According to DD-PBE0 on HSE06 geometries, a Ti dopant on a Ge site in alpha-quartz GeO₂ [P3₁21, No. 152] (charge +1, spin 1/2, about C1 symmetry, nucleus: Ge with 4 O at 1.73 to 1.75 Å, 3.64 Å from the atom with the most spin) (remark: a lower, rearranged state exists) has a germanium-73 quadrupole coupling constant (QCC) of -17.9 MHz and an integrated spin magnetization in the atom's Voronoi volume of -0.001 electrons.